crystal & symmetry & theory & plasma frequency [eV] & rms Fermi velocity [×10⁵ m/s] & resistivity times mean free path [×10⁻¹⁶ Ω m²] & lowest plasma frequency [eV] & highest plasma frequency [eV] & resistivity times mean free path along best axis [×10⁻¹⁶ Ω m²] \\
\hline
AuHfIr$_2$ & P4/mmm & r²SCAN & 4.32 & 3.81 & 11.3 & 3.85 & 4.53 & 10.5 \\